DFT results

When iodine at the sulfur position (IS) in HfSSe (space group P-3m1, No. 164) (1 in every 8 substituted) is calculated with r²SCAN+D3(BJ), the lattice constant a is 3.690 Å, the lattice constant c is 12.40 Å, the mean distance from the doped site to its 3 nearest neighbours is 2.941 Å and the change in volume per atom is 3.097 %.